Relaxed structures from a DFT study of the etch step *OH + *OH → *O + H2O(g) (H2O forming from OH and a neighbouring OH; once the site has reacted with 2 HBr) on bare α-Al2O3(0001)

They can include metastable forms, forms that only their symmetry keeps from distorting, and reference structures, such as a clean host or a free molecule. Many lattices were held, and may come from another functional. Learned potentials proposed many of the starting structures, and made any amorphous part.

A slab (56 Al, 2 Br, 2 H and 84 O atoms), relaxed in r2SCAN+rVV10 with the first 35 atoms held:
144
Lattice="12.5758 0 0 -6.2879 10.891 0 0 0 22.5" pbc="T T F"
Al 0.001 0 6
Al 8.085 1.556 6
Al 3.594 3.112 6
Al -0.897 4.668 6
Al 7.187 6.224 6
Al 2.696 7.78 6
Al -1.796 9.335 6
O 11.002 0.59 6.137
O 1.299 1.069 6.137
O 3.871 1.453 6.137
O 6.511 2.146 6.137
O 9.383 2.625 6.137
O -0.621 3.009 6.137
O 2.019 3.702 6.137
O 4.892 4.181 6.137
O 7.464 4.565 6.137
O -2.472 5.258 6.137
O 0.401 5.737 6.137
O 2.972 6.121 6.137
O 5.612 6.814 6.137
O -4.091 7.293 6.137
O -1.519 7.677 6.137
O 1.121 8.369 6.137
O 3.994 8.848 6.137
O 6.565 9.233 6.137
O -3.37 9.925 6.137
O -0.498 10.404 6.137
O 2.074 10.789 6.137
Al 5.391 1.038 7.002
Al 0.899 2.594 7.002
Al 8.984 4.149 7.002
Al 4.492 5.705 7.002
Al 0.001 7.261 7.002
Al -4.491 8.817 7.002
Al 3.594 10.373 7.002
Al 2.692 0.519 7.279
Al 10.781 2.073 7.283
Al 6.292 3.634 7.282
Al 1.797 5.189 7.28
Al -2.696 6.741 7.279
Al 5.39 8.297 7.282
Al 0.903 9.853 7.28
O 4.28 0.066 8.288
O 6.789 0.564 8.286
O 9.598 0.931 8.277
O -0.208 1.62 8.277
O 2.305 2.121 8.285
O 5.103 2.486 8.286
O 7.864 3.165 8.287
O 10.376 3.672 8.272
O 0.619 4.046 8.286
O 3.376 4.734 8.276
O 5.889 5.221 8.28
O 8.693 5.596 8.276
O -1.116 6.292 8.275
O 1.397 6.791 8.274
O 4.204 7.155 8.278
O 6.978 7.842 8.27
O -3.088 8.337 8.273
O -0.287 8.722 8.284
O 2.48 9.4 8.277
O 4.997 9.893 8.276
O -4.773 10.266 8.274
Al 3.595 3.129 9.147
Al 8.098 1.548 9.181
Al -0.911 4.666 9.164
Al 7.185 6.22 9.173
Al 2.696 7.782 9.173
Al -1.801 9.327 9.172
Al -6.284 10.887 9.169
Al 5.396 1.039 9.56
Al 0.889 2.599 9.607
Al 8.979 4.149 9.588
Al 4.504 5.722 9.613
Al -0.001 7.272 9.576
Al -4.499 8.796 9.572
Al 3.605 10.367 9.585
O -0.629 3.233 10.444
O 0.206 5.645 10.444
O 5.819 6.718 10.438
O -3.187 9.796 10.446
O 8.38 0.105 10.466
O 11.194 0.479 10.459
O 1.137 0.97 10.452
O 3.865 1.659 10.488
O 6.651 2.022 10.52
O 9.195 2.525 10.477
O 2.222 3.588 10.504
O 4.686 4.086 10.482
O 7.468 4.767 10.47
O -2.298 5.147 10.47
O 2.963 6.314 10.455
O 8.312 7.194 10.47
O -1.505 7.896 10.474
O 1.298 8.252 10.477
O 3.814 8.742 10.462
O 6.59 9.444 10.474
O -0.682 10.336 10.506
Al 2.682 0.463 11.353
Al 1.752 5.209 11.376
Al 10.807 2.076 11.466
Al 6.284 3.666 11.506
Al -2.693 6.738 11.472
Al 5.396 8.282 11.469
Al 0.936 9.838 11.483
Al 3.618 3.142 11.699
Al -0.88 4.654 11.743
Al 7.176 6.221 11.747
Al 0.009 0.024 11.752
Al 8.116 1.557 11.765
Al 2.737 7.743 11.761
Al -1.788 9.335 11.766
O 4.068 0.024 12.58
O 7.009 0.429 12.621
Al 5.44 1.036 12.551
O 9.634 1.128 12.614
O -0.368 1.555 12.57
O 5.075 2.693 12.622
O 7.692 3.083 12.625
O -2.001 3.562 12.628
O 0.678 4.223 12.556
O 6.038 5.133 12.588
O 8.71 5.806 12.611
O -1.278 6.19 12.603
O 1.583 6.639 12.601
O 4.251 7.318 12.57
O 6.797 7.749 12.621
O -2.917 8.24 12.619
O -0.267 8.92 12.626
O 2.326 9.278 12.618
O 5.19 9.785 12.611
O -4.736 10.5 12.597
O 2.42 2.072 12.709
O 3.255 4.683 12.722
Al 8.994 4.152 12.801
Al 0.017 7.26 12.789
Al -4.494 8.828 12.783
Al 3.614 10.36 12.81
Al 0.728 2.654 13.284
Al 4.639 5.818 13.322
H 2.842 1.628 13.464
H 2.683 4.557 13.5
Br 1.035 2.679 15.535
Br 4.412 5.705 15.575
